formula  case  theory  remark  aluminum-27 A-tensor principal value closest to zero [MHz]  intermediate-magnitude principal component of A(²⁷Al) [MHz]  largest-magnitude principal component of A(²⁷Al) [MHz]
AlN  defect pair of Al-site Hf and Al-site Ge, charge -1, spin 1/2, about Cs symmetry, nucleus: Al with 4 N at 1.88 to 1.90 Å, 5.3 Å from the atom with the most spin, mean of 2 alike  HSE06  the isotropic part lacks core polarization  9.24  9.27  11.4